First-principles data

| Formula | Space group | Method | a [angstrom] | Unit-cell edge length c [angstrom] |
|---|---|---|---|---|
| rhombohedral Si₃C | R3m, no. 160 | DFT-PBEsol | 3.292 | 18.05 |